Calculated properties

Crystal & Symmetry & System & Functional & Remark & Result \\
\hline
dirhodium trioxide(II) & - & conduction electrons & HSE06 with spin–orbit coupling & - & thermoelectric power (TEP) at 600 K with doping of 1e+18 per cubic centimetre -751 uV/K; thermoelectric power (TEP) at 600 K with doping of 1e+19 per cubic centimetre -553 uV/K; thermoelectric power (TEP) at 600 K with doping of 1e+20 per cubic centimetre -356 uV/K; thermoelectric power (TEP) at 600 K with doping of 1e+21 per cubic centimetre -173 uV/K \\
triclinic CaSi$_2$O$_5$ & P$\bar{1}$ & holes & HSE06 with spin–orbit coupling & - & thermoelectric power (TEP) at 600 K with doping of 1e+18 per cubic centimetre 738 uV/K; thermoelectric power (TEP) at 600 K with doping of 1e+19 per cubic centimetre 539 uV/K; thermoelectric power (TEP) at 600 K with doping of 1e+20 per cubic centimetre 341 uV/K; thermoelectric power (TEP) at 600 K with doping of 1e+21 per cubic centimetre 142 uV/K \\
monoclinic Ba$_3$WO$_6$ (tribarium tungstate) & C2/m & holes & r2SCAN with spin–orbit coupling & - & thermoelectric power (TEP) at 600 K with doping of 1e+18 per cubic centimetre 700 uV/K; thermoelectric power (TEP) at 600 K with doping of 1e+19 per cubic centimetre 503 uV/K; thermoelectric power (TEP) at 600 K with doping of 1e+20 per cubic centimetre 309 uV/K; thermoelectric power (TEP) at 600 K with doping of 1e+21 per cubic centimetre 149 uV/K \\
ZnAlON & Pca21 & holes & r2SCAN with spin–orbit coupling & - & thermoelectric power (TEP) at 600 K with doping of 1e+18 per cubic centimetre 706 uV/K; thermoelectric power (TEP) at 600 K with doping of 1e+19 per cubic centimetre 508 uV/K; thermoelectric power (TEP) at 600 K with doping of 1e+20 per cubic centimetre 314 uV/K; thermoelectric power (TEP) at 600 K with doping of 1e+21 per cubic centimetre 149 uV/K \\
orthorhombic CuCsS$_4$ & P2$_1$2$_1$2$_1$ & holes & r2SCAN with spin–orbit coupling & The holes are so heavy that they may hop rather than move in bands, which the calculation assumes & thermoelectric power (TEP) at 600 K with doping of 1e+18 per cubic centimetre 806 uV/K; thermoelectric power (TEP) at 600 K with doping of 1e+19 per cubic centimetre 608 uV/K; thermoelectric power (TEP) at 600 K with doping of 1e+20 per cubic centimetre 409 uV/K; thermoelectric power (TEP) at 600 K with doping of 1e+21 per cubic centimetre 211 uV/K \\
monoclinic Ti$_3$Zn$_2$O$_8$ & C2/m & conduction electrons & HSE06 with spin–orbit coupling & - & thermoelectric power (TEP) at 600 K with doping of 1e+18 per cubic centimetre -663 uV/K; thermoelectric power (TEP) at 600 K with doping of 1e+19 per cubic centimetre -465 uV/K; thermoelectric power (TEP) at 600 K with doping of 1e+20 per cubic centimetre -272 uV/K; thermoelectric power (TEP) at 600 K with doping of 1e+21 per cubic centimetre -115 uV/K \\
LuAgSi & P-62m & holes & r2SCAN with spin–orbit coupling & The undoped crystal's own electrons and holes change the coefficient by 10 μV/K or more up to 10²¹ per cm³ at 300 K, up to 10²¹ at 600 K and up to 10²¹ at 900 K, and the second set's often at heavier doping and lower temperature too. Those values, of which some even have their sign reversed, hang on the overlap, and on giving electrons and holes the same relaxation time. r2SCAN can close a real gap. HSE06 gives these bands no gap & thermoelectric power (TEP) at 600 K with doping of 1e+18 per cubic centimetre -11 uV/K; thermoelectric power (TEP) at 600 K with doping of 1e+19 per cubic centimetre -11 uV/K; thermoelectric power (TEP) at 600 K with doping of 1e+20 per cubic centimetre -8 uV/K; thermoelectric power (TEP) at 600 K with doping of 1e+21 per cubic centimetre 36 uV/K \\
tetragonal NaLi$_3$N$_4$H$_8$ & I$\bar{4}$ & conduction electrons & HSE06 with spin–orbit coupling & - & thermoelectric power (TEP) at 600 K with doping of 1e+18 per cubic centimetre -509 uV/K; thermoelectric power (TEP) at 600 K with doping of 1e+19 per cubic centimetre -313 uV/K; thermoelectric power (TEP) at 600 K with doping of 1e+20 per cubic centimetre -136 uV/K \\
orthorhombic ZrP$_2$O$_7$ (zirconium(IV) pyrophosphate) & Pnnm & conduction electrons & r2SCAN with spin–orbit coupling & - & thermoelectric power (TEP) at 600 K with doping of 1e+18 per cubic centimetre -599 uV/K; thermoelectric power (TEP) at 600 K with doping of 1e+19 per cubic centimetre -402 uV/K; thermoelectric power (TEP) at 600 K with doping of 1e+20 per cubic centimetre -219 uV/K; thermoelectric power (TEP) at 600 K with doping of 1e+21 per cubic centimetre -114 uV/K \\
monoclinic Pb$_2$O$_3$ (dilead trioxide) & P2$_1$/c & conduction electrons & r2SCAN with spin–orbit coupling & - & thermoelectric power (TEP) at 600 K with doping of 1e+18 per cubic centimetre -684 uV/K; thermoelectric power (TEP) at 600 K with doping of 1e+19 per cubic centimetre -486 uV/K; thermoelectric power (TEP) at 600 K with doping of 1e+20 per cubic centimetre -288 uV/K; thermoelectric power (TEP) at 600 K with doping of 1e+21 per cubic centimetre -97 uV/K \\
K2ThF6 & P-62m & holes & r2SCAN with spin–orbit coupling & The holes are so heavy that they may hop rather than move in bands, which the calculation assumes & thermoelectric power (TEP) at 600 K with doping of 1e+18 per cubic centimetre 849 uV/K; thermoelectric power (TEP) at 600 K with doping of 1e+19 per cubic centimetre 651 uV/K; thermoelectric power (TEP) at 600 K with doping of 1e+20 per cubic centimetre 453 uV/K; thermoelectric power (TEP) at 600 K with doping of 1e+21 per cubic centimetre 256 uV/K \\
orthorhombic Al$_5$O$_9$B & Cmc2$_1$ & conduction electrons & HSE06 with spin–orbit coupling & - & thermoelectric power (TEP) at 600 K with doping of 1e+18 per cubic centimetre -492 uV/K; thermoelectric power (TEP) at 600 K with doping of 1e+19 per cubic centimetre -296 uV/K; thermoelectric power (TEP) at 600 K with doping of 1e+20 per cubic centimetre -122 uV/K \\
orthorhombic HfScAgS$_4$ & Imma & conduction electrons & r2SCAN with spin–orbit coupling & The undoped crystal's own electrons and holes change the coefficient by 10 μV/K or more up to 10¹⁸ per cm³ at 900 K, and the second set's often at heavier doping and lower temperature too. Those values hang on the gap, and on giving electrons and holes the same relaxation time. r2SCAN usually makes a gap too narrow. HSE06 gives these bands a gap of 1.55 eV & thermoelectric power (TEP) at 600 K with doping of 1e+18 per cubic centimetre -533 uV/K; thermoelectric power (TEP) at 600 K with doping of 1e+19 per cubic centimetre -341 uV/K; thermoelectric power (TEP) at 600 K with doping of 1e+20 per cubic centimetre -185 uV/K; thermoelectric power (TEP) at 600 K with doping of 1e+21 per cubic centimetre -85 uV/K \\
tetragonal InBa$_2$O$_3$Cl & P4/nmm & conduction electrons & r2SCAN with spin–orbit coupling & - & thermoelectric power (TEP) at 600 K with doping of 1e+18 per cubic centimetre -474 uV/K; thermoelectric power (TEP) at 600 K with doping of 1e+19 per cubic centimetre -281 uV/K; thermoelectric power (TEP) at 600 K with doping of 1e+20 per cubic centimetre -120 uV/K \\
rhombohedral ZrCl (zirconium(I) chloride) & R$\bar{3}$m & conduction electrons & HSE06 with spin–orbit coupling & - & thermoelectric power (TEP) at 600 K with doping of 1e+18 per cubic centimetre -33 uV/K; thermoelectric power (TEP) at 600 K with doping of 1e+19 per cubic centimetre -34 uV/K; thermoelectric power (TEP) at 600 K with doping of 1e+20 per cubic centimetre -46 uV/K; thermoelectric power (TEP) at 600 K with doping of 1e+21 per cubic centimetre -93 uV/K \\
trigonal MgBa$_3$Si$_2$O$_8$ & P$\bar{3}$ & conduction electrons & HSE06 with spin–orbit coupling & - & thermoelectric power (TEP) at 600 K with doping of 1e+18 per cubic centimetre -668 uV/K; thermoelectric power (TEP) at 600 K with doping of 1e+19 per cubic centimetre -470 uV/K; thermoelectric power (TEP) at 600 K with doping of 1e+20 per cubic centimetre -276 uV/K; thermoelectric power (TEP) at 600 K with doping of 1e+21 per cubic centimetre -99 uV/K \\
rhombohedral Ca$_3$V$_2$O$_8$ (tricalcium divanadate) & R$\bar{3}$m & conduction electrons & r2SCAN with spin–orbit coupling & - & thermoelectric power (TEP) at 600 K with doping of 1e+18 per cubic centimetre -771 uV/K; thermoelectric power (TEP) at 600 K with doping of 1e+19 per cubic centimetre -572 uV/K; thermoelectric power (TEP) at 600 K with doping of 1e+20 per cubic centimetre -374 uV/K; thermoelectric power (TEP) at 600 K with doping of 1e+21 per cubic centimetre -180 uV/K \\
tetragonal SrNa$_2$P$_4$O$_{12}$ & P4/nbm & holes & r2SCAN with spin–orbit coupling & - & thermoelectric power (TEP) at 600 K with doping of 1e+18 per cubic centimetre 693 uV/K; thermoelectric power (TEP) at 600 K with doping of 1e+19 per cubic centimetre 494 uV/K; thermoelectric power (TEP) at 600 K with doping of 1e+20 per cubic centimetre 299 uV/K; thermoelectric power (TEP) at 600 K with doping of 1e+21 per cubic centimetre 124 uV/K \\
monoclinic Sc$_3$LaS$_6$ & P2$_1$/m & conduction electrons & HSE06 with spin–orbit coupling & - & thermoelectric power (TEP) at 600 K with doping of 1e+18 per cubic centimetre -541 uV/K; thermoelectric power (TEP) at 600 K with doping of 1e+19 per cubic centimetre -344 uV/K; thermoelectric power (TEP) at 600 K with doping of 1e+20 per cubic centimetre -159 uV/K; thermoelectric power (TEP) at 600 K with doping of 1e+21 per cubic centimetre -32 uV/K \\
orthorhombic PtF$_4$ (platinum(IV) fluoride) & Fdd2 & holes & r2SCAN with spin–orbit coupling & The undoped crystal's own electrons and holes change the coefficient by 10 μV/K or more up to 10¹⁸ per cm³ at 900 K, and the second set's often at heavier doping and lower temperature too. Those values hang on the gap, and on giving electrons and holes the same relaxation time. r2SCAN usually makes a gap too narrow. HSE06 gives these bands a gap of 3.33 eV; The holes are so heavy that they may hop rather than move in bands, which the calculation assumes & thermoelectric power (TEP) at 600 K with doping of 1e+18 per cubic centimetre 845 uV/K; thermoelectric power (TEP) at 600 K with doping of 1e+19 per cubic centimetre 647 uV/K; thermoelectric power (TEP) at 600 K with doping of 1e+20 per cubic centimetre 448 uV/K; thermoelectric power (TEP) at 600 K with doping of 1e+21 per cubic centimetre 249 uV/K \\
triclinic BiMgO$_5$As & P$\bar{1}$ & conduction electrons & HSE06 with spin–orbit coupling & - & thermoelectric power (TEP) at 600 K with doping of 1e+18 per cubic centimetre -712 uV/K; thermoelectric power (TEP) at 600 K with doping of 1e+19 per cubic centimetre -514 uV/K; thermoelectric power (TEP) at 600 K with doping of 1e+20 per cubic centimetre -318 uV/K; thermoelectric power (TEP) at 600 K with doping of 1e+21 per cubic centimetre -131 uV/K \\
trigonal TaCoTe$_2$ & P3m1 & conduction electrons & HSE06 with spin–orbit coupling & - & thermoelectric power (TEP) at 600 K with doping of 1e+18 per cubic centimetre -637 uV/K; thermoelectric power (TEP) at 600 K with doping of 1e+19 per cubic centimetre -563 uV/K; thermoelectric power (TEP) at 600 K with doping of 1e+20 per cubic centimetre -369 uV/K; thermoelectric power (TEP) at 600 K with doping of 1e+21 per cubic centimetre -184 uV/K \\
tetragonal CaSr$_2$BaSb$_2$O & I4mm & holes & r2SCAN with spin–orbit coupling & The undoped crystal's own electrons and holes change the coefficient by 10 μV/K or more up to 10¹⁸ per cm³ at 900 K, and the second set's often at heavier doping and lower temperature too. Those values hang on the gap, and on giving electrons and holes the same relaxation time. r2SCAN usually makes a gap too narrow. HSE06 gives these bands a gap of 1.27 eV & thermoelectric power (TEP) at 600 K with doping of 1e+18 per cubic centimetre 518 uV/K; thermoelectric power (TEP) at 600 K with doping of 1e+19 per cubic centimetre 321 uV/K; thermoelectric power (TEP) at 600 K with doping of 1e+20 per cubic centimetre 142 uV/K; thermoelectric power (TEP) at 600 K with doping of 1e+21 per cubic centimetre 49 uV/K \\
trigonal TeSe$_2$ & P$\bar{3}$m1 & holes & r2SCAN with spin–orbit coupling & The undoped crystal's own electrons and holes change the coefficient by 10 μV/K or more up to 10¹⁹ per cm³ at 300 K, up to 10²⁰ at 600 K and up to 10²⁰ at 900 K, and the second set's often at heavier doping and lower temperature too. Those values hang on the gap, and on giving electrons and holes the same relaxation time. r2SCAN usually makes a gap too narrow. HSE06 gives these bands a gap of 0.15 eV & thermoelectric power (TEP) at 600 K with doping of 1e+18 per cubic centimetre 39 uV/K; thermoelectric power (TEP) at 600 K with doping of 1e+19 per cubic centimetre 150 uV/K; thermoelectric power (TEP) at 600 K with doping of 1e+20 per cubic centimetre 273 uV/K; thermoelectric power (TEP) at 600 K with doping of 1e+21 per cubic centimetre 139 uV/K \\